Calculated properties

Mg2SnO4 in Pbam
functional: HSE06
magnetization M: 0.00 Bohr magnetons per atom

Tm3Mg2Al in Cmmm
functional: r2SCAN
remark: 4f moments left out
magnetization M: 0.00 Bohr magnetons per atom

Zr₃RuSi₃ in Pnma, No. 62
functional: r2SCAN
magnetization M: 0.00 Bohr magnetons per atom

Ni7Pt4 in P-1
functional: r2SCAN
magnetization M: 0.65 Bohr magnetons per atom

double perovskite Sr₂NiUO₆
functional: HSEsol
remark: the magnetic order is undecided
magnetization M: 0.00 Bohr magnetons per atom

Ca₂CuZn₂As₃ in P6₃/mmc, No. 194
functional: r2SCAN
magnetization M: 0.00 Bohr magnetons per atom

Nb₂Te₃ in C2/m, No. 12
functional: r2SCAN
remark: the magnetic order is undecided
magnetization M: 0.02 Bohr magnetons per atom

Rb₂CuF₅ in Pnma, No. 62
functional: r2SCAN
magnetization M: 0.00 Bohr magnetons per atom